Computed values

When nitrogen vacancy (V_N) in the vicinity of the SiO2/GaN(1-100) interface (in the GaN, 0.6 Å away from interface 2, site bonded to 3 gallium and 1 silicon atoms) is calculated with TASK (remark: one site in one model; a metastable level in HSE06; the defect moves or rebonds away from this site; includes a wider rearrangement of the stack; not converged with the cell's size; the same calculation in HSE06 missed its lab check), the trap energy ET − EV for the +3/+2 transition, with respect to the GaN valence band is 1.25 eV and the trap energy ET − EV for the +2/+1 transition, with respect to the GaN valence band is 0.96 eV.
We ran DFT-HSE06 on an H interstitial defect near the Al2O3–GaN(0001) interface (Ga-face (0001) GaN against a-Al2O3, interface 1, 5.1 Å into the amorphous side, neighbours 1 O (charge +1) or 1 Al (charge -1)) (remark: one site in one model; one charge is only metastable; includes a wider rearrangement of the stack; the H stays a proton, with its electrons on the stack's own atoms; this method missed its lab check) and found that its trap energy ET − EV for the +1/0 transition, with respect to the GaN valence band is 5.04 eV, its EC − Et (+1/0, GaN) is -1.83 eV, its thermodynamic transition level ε(+1/0) relative to the valence band maximum of amorphous Al2O3 is 5.99 eV and its depth of the (+1/0) defect level below the conduction band edge of amorphous Al2O3 is -0.56 eV.